DFT results

NbCo4Ga3 (space group I4/mmm) by PET-OMat-S (machine-learned potential) (remark: without LO-TO splitting) => highest optical phonon frequency at Γ 254 cm⁻¹
Zr<sub>3</sub>Bi<sub>2</sub>As (space group Cmcm) by PET-OMAD-S (machine-learned potential) (remark: without LO-TO splitting) => highest optical phonon frequency at Γ 219 cm⁻¹
Co<sub>2</sub>NiGa (space group P4/mmm) by r2SCAN (remark: without LO-TO splitting) => highest optical phonon frequency at Γ 284 cm⁻¹
C<sub>10</sub>H<sub>2</sub>CuF<sub>12</sub>O<sub>4</sub> (space group P-1), 2 GPa by rVV10 (remark: without LO-TO splitting) => highest optical phonon frequency at Γ 3216 cm⁻¹
Mg4Sn3GeSb8 (space group P1) by PET-MAD-S 1.6 (machine-learned potential) (remark: without LO-TO splitting) => highest optical phonon frequency at Γ 266 cm⁻¹
KZn4As3 (space group P4/mmm) by PET-OMat-S (machine-learned potential) (remark: without LO-TO splitting) => highest optical phonon frequency at Γ 210 cm⁻¹
TiIrRhCd (space group F-43m) by PET-MAD-S 1.6 (machine-learned potential) (remark: without LO-TO splitting) => highest optical phonon frequency at Γ 211 cm⁻¹
ordered PbCd<sub>0.5</sub>Hg<sub>0.5</sub>Se<sub>2</sub> (space group I-42m) by PET-OMAD-S (machine-learned potential) (remark: without LO-TO splitting) => highest optical phonon frequency at Γ 158 cm⁻¹
Mg2Al6N (space group Fm-3m) by PET-MAD-S 1.6 (machine-learned potential) (remark: without LO-TO splitting) => highest optical phonon frequency at Γ 317 cm⁻¹
CsRbOsCl<sub>4</sub>Br<sub>2</sub> (space group I-4m2) by r2SCAN (remark: without LO-TO splitting) => highest optical phonon frequency at Γ 332 cm⁻¹
VRu<sub>7</sub> (space group Fm-3m) by MACE-MPA-0 (machine-learned potential) (remark: without LO-TO splitting) => highest optical phonon frequency at Γ 166 cm⁻¹
Mn<sub>2</sub>Fe<sub>3</sub>Sn<sub>3</sub> (space group Pmmm) by MACE-MPA-0 (machine-learned potential) (remark: without LO-TO splitting) => highest optical phonon frequency at Γ 220 cm⁻¹
PdCu<sub>2</sub>Cd<sub>2</sub> (space group R-3m) by PET-OMat-S (machine-learned potential) (remark: without LO-TO splitting) => highest optical phonon frequency at Γ 177 cm⁻¹
MoPd<sub>3</sub>Ni (space group C2/c) by PET-OMat-S (machine-learned potential) (remark: without LO-TO splitting) => highest optical phonon frequency at Γ 237 cm⁻¹
VMnFeAl (space group F-43m) by PBEsol (remark: without LO-TO splitting) => highest optical phonon frequency at Γ 386 cm⁻¹
Ca2ZnNSb (space group P21/m) by SevenNet-0 (machine-learned potential) (remark: without LO-TO splitting) => highest optical phonon frequency at Γ 514 cm⁻¹
BaZn<sub>2</sub>O<sub>3</sub> (space group Immm) by SevenNet-l3i5 (machine-learned potential) (remark: without LO-TO splitting) => highest optical phonon frequency at Γ 487 cm⁻¹
CdSnP<sub>2</sub> (cadmium tin diphosphide) (space group P-4m2) by SevenNet-l3i5 (machine-learned potential) (remark: without LO-TO splitting) => highest optical phonon frequency at Γ 291 cm⁻¹
bornhardtite (tricobalt tetraselenide) by PBEsol (remark: without LO-TO splitting) => highest optical phonon frequency at Γ 296 cm⁻¹
Zr<sub>2</sub>Co<sub>2</sub>Cu (space group Immm) by EAM (force field) (remark: doubtful: it relaxed to a cell whose proportions differ from the given one's by over 8%; without LO-TO splitting) => highest optical phonon frequency at Γ 316 cm⁻¹
C<sub>5</sub>H<sub>13</sub>Cl<sub>3</sub>N<sub>2</sub>Cd (space group P2<sub>1</sub>) by rVV10 (remark: without LO-TO splitting) => highest optical phonon frequency at Γ 3231 cm⁻¹
ordered Cd<sub>0.4</sub>Hg<sub>0.6</sub>Te (space group I-4m2) by PET-OMat-S (machine-learned potential) (remark: without LO-TO splitting) => highest optical phonon frequency at Γ 142 cm⁻¹
S<sub>2</sub>As<sub>2</sub>O<sub>9</sub> (space group P2<sub>1</sub>/c) by r2SCAN+D3(BJ) (remark: without LO-TO splitting) => highest optical phonon frequency at Γ 1316 cm⁻¹
Ta<sub>5</sub>Rh<sub>4</sub>Co (space group P4/mmm) by PET-OMat-S (machine-learned potential) (remark: without LO-TO splitting) => highest optical phonon frequency at Γ 182 cm⁻¹